| compound | symmetry | functional | volume [Å³/atom] |
|---|---|---|---|
| intermetallic Sr2PtZn | Amm2 | PBEsol | 27.5 |
| copper nickel silicide (CuNi2Si) | P4/mmm | MACE-MPA-0 (machine-learned potential) | 11.1 |